Simulation summary

Calculations on Pb substituting for Co in AuCoO2 in P63/mmc (12.5% Pb) with DFT-PBEsol yield a calculated ε(lowest unoccupied) − ε(highest occupied) of 0.000 eV.
With GAM, we obtain for a Pd substitutional on Te (Pd_Te) (3-fold site) in GeAs₂Te₄ in No. 166 (1 in 16) a calculated ε(lowest unoccupied) − ε(highest occupied) of 0.000 eV.
With DFT (LDA), we obtain for a Cl substitutional on Se (Cl_Se) (site 1 of 4) in YPSe₄ in No. 2 (1 in 16) a calculated ε(lowest unoccupied) − ε(highest occupied) of 0.234 eV.
With HISS, we obtain for a Se substitutional on Nb (Se_Nb) in NbAlSr₂O₆ in No. 225 (1 in 4) a calculated ε(lowest unoccupied) − ε(highest occupied) of 1.479 eV, a net μ_spin per cell of 1 μ_B and a maximum spin magnetic moment on a single atom of 0.191 μ_B.
With HISS, we obtain for an I substitutional on S (I_S) (site 2 of 3) in GeS₂ in No. 43 (1 in 24) a calculated ε(lowest unoccupied) − ε(highest occupied) of 1.328 eV, a net μ_spin per cell of 1 μ_B and a maximum spin magnetic moment on a single atom of 0.235 μ_B.
With DFT-r2SCAN, we obtain for Sc3Cu in Pnma a calculated ε(lowest unoccupied) − ε(highest occupied) of 0.000 eV.
With DFT-PBEsol, we obtain for a Sb substitutional on Ge (Sb_Ge) (next to 1 Se) in ordered GeSe₀.₂₅Te₀.₇₅ in No. 26 (6.25% Sb) a calculated ε(lowest unoccupied) − ε(highest occupied) of 0.000 eV.
With r2SCAN+rVV10, we obtain for a neutral Zn-on-Te antisite (site 6 of 7) in CdZn7SeTe7 in Pm (32-atom cell) a calculated ε(lowest unoccupied) − ε(highest occupied) of 0.029 eV.
Calculations on W substituting for Ta in TaVO5 in P4/n (1 in 4) with DFT-HSE06 yield a calculated ε(lowest unoccupied) − ε(highest occupied) of 0.000 eV.
With vdW-DF2, we obtain for Al substituting for Sn (next to 2 Si and 2 Sn) in Sn4Ge3Si9 in Pm (1 in 8) a calculated ε(lowest unoccupied) − ε(highest occupied) of 0.000 eV.
With DFT-PBEsol, we obtain for a neutral P vacancy (V_P) (next to 3 Ga and 1 In) in Ga₃In₂P₂Sb₃ in No. 8 (30-atom cell) a calculated ε(lowest unoccupied) − ε(highest occupied) of 0.000 eV.
With DFT (LDA), we obtain for a Re substitutional on Li (Re_Li) (3-fold site) in Li₂O in No. 62 (12.5% Re) a calculated ε(lowest unoccupied) − ε(highest occupied) of 0.000 eV.
Calculations on a Rh substitutional on Cu (Rh_Cu) in α-GaCuO₂ (14.3% Rh) with ωB97X yield a calculated ε(lowest unoccupied) − ε(highest occupied) of 5.941 eV, a net μ_spin per cell of 0.000 μ_B and a maximum spin magnetic moment on a single atom of 0.000 μ_B.
Calculations on a Pb substitutional on Sn (Pb_Sn) (next to 4 Si) in ordered Sn₀.₃₇₅Ge₀.₃₇₅Si₀.₂₅ in No. 25 (1 in 12) with DFT-PBEsol yield a calculated ε(lowest unoccupied) − ε(highest occupied) of 0.000 eV.
With DFT-HSE06, we obtain for a P substitutional on O (P_O) (site 2 of 4) in In₃Cu₄ScO₈ in No. 10 (1 in 16) a calculated ε(lowest unoccupied) − ε(highest occupied) of 0.000 eV, a net μ_spin per cell of 1 μ_B and a maximum spin magnetic moment on a single atom of 0.268 μ_B.
With DFT-PBEsol, we obtain for a neutral Ir-on-Ge antisite defect (Ir_Ge) in half-Heusler IrNbGe (48-atom cell) a calculated ε(lowest unoccupied) − ε(highest occupied) of 0.000 eV.
Calculations on HfTiNiSi2 in I-4m2 with DFT-HSE06 yield a calculated ε(lowest unoccupied) − ε(highest occupied) of 0.000 eV.
Calculations on a Si substitutional on Ti (Si_Ti) in InTi₃N in No. 221 (1 in 24) with optB88-vdW yield a calculated ε(lowest unoccupied) − ε(highest occupied) of 0.000 eV.
With DFT (LDA), we obtain for a neutral Cu vacancy in SrCaCu2As2 in P-3m1 (24-atom cell) a calculated ε(lowest unoccupied) − ε(highest occupied) of 0.000 eV.
With optB86b-vdW, we obtain for a Te substitutional on Sb (Te_Sb) (next to 2 Ga and 2 In) in GaInAsSb in No. 8 (16.7% Te) a calculated ε(lowest unoccupied) − ε(highest occupied) of 0.000 eV.
Calculations on a neutral Co vacancy (V_Co) in CuCoCa₂N₂ in No. 47 (24-atom cell) with HISS yield a calculated ε(lowest unoccupied) − ε(highest occupied) of 1.773 eV, a net μ_spin per cell of 3 μ_B and a maximum spin magnetic moment on a single atom of 2.324 μ_B.
Calculations on an As substitutional on Te (As_Te) in Cu₂MgGeTe₄ in No. 121 (12.5% As) with vdW-DF3-opt2 yield a calculated ε(lowest unoccupied) − ε(highest occupied) of 0.000 eV.
Calculations on Se substituting for Bi in Sr2ZnNBi in P21/m (1 in 6) with DFT (LDA) yield a calculated ε(lowest unoccupied) − ε(highest occupied) of 0.000 eV.
Calculations on a neutral Ba vacancy (V_Ba) in AlBaSiF in No. 129 (32-atom cell) with HISS yield a calculated ε(lowest unoccupied) − ε(highest occupied) of 0.000 eV.